Calculations on MnRh₂Cu [P4/mmm] with r2SCAN yield a mean Mn Bader volume of 10.1 Å³, a mean Rh Bader volume of 15.8 Å³ and a mean Cu Bader volume of 11.0 Å³. Calculations on Co₂Sc₃B₂N₃ [I4/mmm] with r2SCAN yield a μ_0M_s of 0.034 T and a spin polarisation at the Fermi level of -22 %. Calculations on KPtO₃ [R-3] with HSE06 yield a calculated energy gap of 0.0 eV. With r2SCAN, we obtain for Rb2YMg3F12 [R-3m] a μ_0M_s of 0.040 T and a spin polarisation at the Fermi level of -100 %. Calculations on Os2NBr8 [C2/m] with r2SCAN+rVV10 yield a mean Os Bader volume of 14.5 Å³, a mean N Bader volume of 12.0 Å³ and a mean Br Bader volume of 34.3 Å³. Calculations on Sc₃IrIn₃Sn₂ [P-62m] with r2SCAN yield a shear modulus G of 44.2 GPa, a Young's modulus of 112 GPa, a Poisson's ratio ν of 0.27, a mass density of 7.58 g/cm^3, a bulk modulus under hydrostatic loading of 81.8 GPa and a universal anisotropic index of 0.08. With r2SCAN, we obtain for SrAu₃Zn₂ [P6/mmm] a Re(ε) at 633 nm of -16 and an imaginary part of the dielectric function at 633 nm of 7.0. Calculations on AgAsOF₄ [P2₁/c] with r2SCAN yield an average volume per atom of 13 A^3/atom. Calculations on MgZr4Zn5 [P4/mmm] with r2SCAN yield a Re(ε) at 633 nm of 1.5 and an imaginary part of the dielectric function at 633 nm of 25. With r2SCAN+rVV10, we obtain for CuIn₂Se₃S [P1] a Re(ε) at 633 nm of 5.0 and an imaginary part of the dielectric function at 633 nm of 0.99. With r2SCAN+rVV10, we obtain for thallium(I) tetrachlorogallate (TlGaCl₄) [P2₁/m] a formation energy from the elements of -1.4 eV atom⁻¹. Calculations on CaMgCo₂Ge₂ [P-3m1] with r2SCAN yield a formation energy from the elements of -0.3 eV atom⁻¹. Calculations on LiTcO₂F₄ [P-42₁m] with r2SCAN+rVV10 yield a conduction-band effective mass of 15.00 m_e. Calculations on Zr2SnP [R3m] with r2SCAN yield an imaginary part of the interband dielectric function at 3 eV of 14 and an imaginary part of the interband dielectric function at 5 eV of 9.9. Calculations on Mn₂Ni₃Ir₃ [Pmmm] with r2SCAN yield a site-resolved magnetic moment (Mn) of 3.33 μ_B. Calculations on Ba₃VO₆ [Cmc2₁] with r2SCAN yield a bulk/shear modulus ratio of 2.70, a longitudinal sound velocity vL of 4.02 km s⁻¹, a speed of sound (transverse waves) of 2.00 km s⁻¹, a vm of 2.24 km s⁻¹, a Debye temperature TD of 247 K and a minimum phonon thermal conductivity of 0.61 W/m-K. Calculations on LiScNiSn [F-43m] with r2SCAN yield a shear modulus G of 71.3 GPa, a Young's modulus of 172 GPa, a Poisson's ratio ν of 0.21, a mass density of 6.12 g/cm^3, a bulk modulus under hydrostatic loading of 98.7 GPa and a universal anisotropic index of 0.28. Calculations on Ba₂BiSb [Amm2] with r2SCAN+rVV10 yield a solar-weighted absorptance of an optically thick sample of 65 %, a T_vis of a 10 nm film of 34 %, a bandwidth of hyperbolic dispersion of 0.20 eV and an average interband ε₂ between 800 and 2500 nm of 3.5. With r2SCAN, we obtain for Sr₂Au₃AlSn₄ [P-4m2] a shortest Au–Sn bond length of 2.68 Å, a shortest Al–Sn bond length of 2.79 Å and a shortest Sr–Au bond length of 3.47 Å. With r2SCAN, we obtain for 151Eu Mössbauer spectroscopy of cubic elpasolite Cs₂NaEuF₆ a Eu IS vs. EuF₃ of 2.5 mm/s. With r2SCAN+rVV10, we obtain for C₁₂H₁₀I₃N₂Sb [P-1] a C45 of -1.2 GPa, a C46 of 0.3 GPa and a C56 of 0.1 GPa. With r2SCAN, we obtain for UCo₄B₄ [P4₂/nmc] an abs. cross section per particle volume (small sphere in water, 400–700 nm) of 12 μm²/μm³ and an abs. cross section per particle volume (small sphere in water, 700–1350 nm) of 3.8 μm²/μm³. Calculations on Sr₃Pd [Cmcm] with r2SCAN+rVV10 (remark: metallic, and in good metals electrons carry most of the heat) yield a bulk/shear modulus ratio of 1.86, a longitudinal sound velocity vL of 2.93 km s⁻¹, a speed of sound (transverse waves) of 1.64 km s⁻¹, a vm of 1.82 km s⁻¹, a Debye temperature TD of 160 K and a minimum phonon thermal conductivity of 0.30 W/m-K. With r2SCAN, we obtain for Ca₂Ag₃Ga [Cm] an unscreened Drude plasma frequency ħω_p of 3.79 eV, a minimum principal-axis bare plasma energy ħω_p,min of 2.89 eV, a lowest plasmon excitation energy of 10.42 eV, a −ε1/ε2 at 633 nm of 0.70, a solar-weighted absorptance of an optically thick sample of 32 % and a T_vis of a 10 nm film of 31 %.